Calculated properties

1. CsLiTe (space group P-6m2): DFT-PBEsol electron effective mass 0.28 electron masses